Computed values

| formula | space group | case | method | result |
|---|---|---|---|---|
| SnRh | P-3m1 | - | DFT (r2SCAN) | lattice constant a 3.917 Å; lattice constant c 5.734 Å |
| InPd2La2 | P4/mbm | platinum atom occupying a palladium lattice site, on 1 of 12 sublattice sites | hybrid DFT (HSE06) | density of states within about 0.4 eV of the Fermi level 0.521 states/eV per atom |